Ge(111) with a single hydrogen atom chemisorbed on each first-layer germanium atom, etch step (*Ge)GeH2F + HCl(g) → *GeH + GeH2ClF(g) (HCl breaking the last Ge-Ge back bond), 1.25 nm² supercell; r²SCAN+rVV10; change in outward dipole moment per cell from the initial surface to the transition state -0.14 e Å; Hirshfeld partial charge on the reacting chlorine in the transition state -0.23 e; Hirshfeld partial charge on the reacting hydrogen in the transition state -0.02 e; outward surface dipole change per cell from before to after the step, with any gas-phase product removed 0.09 e Å
surface-hydroxylated m-ZrO2(-111) (4.5 OH_br/nm²), F atom (bonded to B) of intact adsorbed BF3, at a coverage of 0.75/nm²; PBEsol ΔSCF on r²SCAN+rVV10 geometries (remark: not checked against measurements; a bond of the surface opens); ΔBE(F 1s) vs. F bonded to B in BF3(g) -3.51 eV
gas-phase silyl group transfer between ReF6 and SiHCl3 producing Re(SiCl3)F5 and HF; ωB97X-D3(BJ); Re-Si distance (new bond, first product) 2.50 Å; Mayer bond order (MBO) of the newly formed Re–Si bond in the first product 0.88; q_Re (Hirshfeld, product 1) 0.72 e; H-F bond length in the second product (bond formed by the reaction) 0.93 Å; Mayer bond index for the H-F bond formed in the second product 0.97
CH4 adsorbed on α-cristobalite SiO2(101) with 4.9 OCH3 per nm², non-dissociative adsorption, θ = 0.61 nm⁻²; rev-vdW-DF2//r²SCAN+rVV10 (remark: not checked against measurements); adsorption energy E_ads (negative = exothermic) -0.11 eV